Simulation summary

| formula | case | functional | remark | ²H quadrupolar coupling constant (C_Q) [MHz] | EFG asymmetry parameter η |
|---|---|---|---|---|---|
| amorphous ternary oxide containing indium and gallium in a mole ratio of 1 to 5 | H atom (neighbours Ga at 1.67 Å (which has 3 O), Ga at 1.76 Å (3 O); nearest O at 2.59 and 2.71 Å) at an O vacancy holding one H (charge +1; as H on metal; the missing O was bonded to 1 In and 2 Ga; nearest metals Ga at 1.6 Å, Ga at 2.0 Å, In at 2.5 Å, Ga at 3.3 Å and Ga at 3.6 Å) | LAK on r²SCAN geometries | such values missed their lab check, which had only other elements; a learned potential made the glass | 0.076 | 0.25 |
| amorphous ternary oxide containing indium and zinc in a mole ratio of 2 to 1 | H atom (neighbours In at 1.87 Å (which has 4 O), In at 2.03 Å (5 O); nearest O at 2.34 and 2.46 Å) at interstitial H (charge -1; as H on metal; nearest metals In at 1.9 Å, In at 2.0 Å, Zn at 2.5 Å, Zn at 2.8 Å and In at 3.0 Å) | r²SCAN | such values missed their lab check, which had only other elements; a learned potential made the glass; usually not the lowest form at this charge | 0.034 | 0.72 |
| amorphous In-Ga-Zn oxide (In:Ga:Zn = 1:1:2) | H atom (neighbours Ga at 1.52 Å (which has 3 O), Zn at 2.08 Å (4 O); nearest O at 2.22 and 2.39 Å) at an O vacancy with one H 3.7 Å away (charge -1; as H on metal; the missing O was bonded to 2 Ga and 1 Zn; the metals nearest to the vacant site are Zn at 1.4 Å, In at 1.9 Å, Zn at 2.3 Å, Ga at 3.0 Å and Zn at 3.3 Å) | LAK on r²SCAN geometries | such values missed their lab check, which had only other elements; a learned potential made the glass; metals trap two of the electrons, and in HSE06 such forms are almost never as stable as charge +1 | 0.091 | 0.20 |
| a-InGaZnO (In:Ga:Zn = 3:1:1) | H atom (neighbours Zn at 1.68 Å (which has 4 O), In at 1.79 Å (4 O); nearest O at 2.44 and 2.48 Å) at an O vacancy holding one H (charge +1; as H on metal; the missing O was bonded to 2 In and 2 Zn; nearest metals Zn at 1.5 Å, In at 2.2 Å, In at 2.3 Å, Zn at 2.3 Å and Zn at 3.4 Å) | HSE06 on r²SCAN geometries | such values missed their lab check, which had only other elements; a learned potential made the glass | 0.053 | 0.70 |
| amorphous Ga-Zn oxide (Ga:Zn = 1:5) | H atom (of a hydroxyl; nearest O at 0.971 and 1.92 Å; its O has Zn at 1.97 Å (which has 4 O), Zn at 1.98 Å (4 O), Zn at 2.46 Å (5 O)) at interstitial H (charge +1; as a hydroxyl; nearest metals Zn at 2.3 Å, Zn at 2.3 Å, Zn at 2.5 Å, Zn at 2.6 Å and Zn at 2.6 Å) | r²SCAN | such values missed their lab check, which had only other elements; a learned potential made the glass | 0.275 | 0.06 |
| a-InGaZnO4 (cooling rate 3 K/ps) | H atom (neighbours Zn at 1.62 Å (which has 3 O), In at 2.11 Å (6 O); nearest O at 2.48 and 2.64 Å) at an O vacancy with one H 2.2 Å away (charge -1; as H on metal; the missing O was bonded to 2 Ga and 1 Zn; the metals nearest to the vacant site are Ga at 1.6 Å, Ga at 1.6 Å, Zn at 2.1 Å, Ga at 3.2 Å and Zn at 3.4 Å) | HSE06 on r²SCAN geometries | such values missed their lab check, which had only other elements; a learned potential made the glass; metals trap two of the electrons, and in HSE06 such forms are almost never as stable as charge +1 | 0.046 | 0.41 |
| amorphous ternary oxide containing indium and gallium in a mole ratio of 1 to 2 | H atom (of a hydroxyl; nearest O at 0.991 and 1.56 Å; its O has Ga at 1.92 Å (which has 4 O), Ga at 2.13 Å (5 O), In at 2.42 Å (6 O)) at interstitial H (charge -1; as a hydroxyl; nearest metals Ga at 2.4 Å, Ga at 2.5 Å, Ga at 2.6 Å, Ga at 2.6 Å and In at 2.8 Å) | r²SCAN | such values missed their lab check, which had only other elements; a learned potential made the glass; metals trap two of the electrons, and in HSE06 such forms are almost never as stable as charge +1; includes a lasting rearrangement of the glass | 0.203 | 0.09 |
| amorphous ternary oxide containing indium and gallium in a mole ratio of 3 to 1 | H atom (neighbours In at 1.72 Å (which has 5 O); nearest O at 2.52 and 2.56 Å) at an O vacancy holding one H (charge -1; as H on metal; the missing O was bonded to 3 In and 1 Ga; nearest metals Ga at 1.7 Å, In at 1.9 Å, In at 2.4 Å, In at 2.5 Å and In at 3.6 Å) | HSE06 on r²SCAN geometries | such values missed their lab check, which had only other elements; a learned potential made the glass; it may ionize in a larger cell; metals trap two of the electrons, and in HSE06 such forms are almost never as stable as charge +1 | 0.065 | 0.04 |